Simulation summary

Experiment gives TiN (Fm-3m) a bulk modulus of 325 GPa (cubic). With r2SCAN, we obtain for rock-salt TiN (Fm$\bar{3}$m) a bulk elastic modulus of 298 GPa.
Calculations on K$_2$La(NO$_3$)$_5$·2H$_2$O (Fdd2) with r2SCAN yield a hole effective mass along b of 42 m_0, a hole effective mass along c of 44 m_0 and a m$_h$* along a of 49 m_0.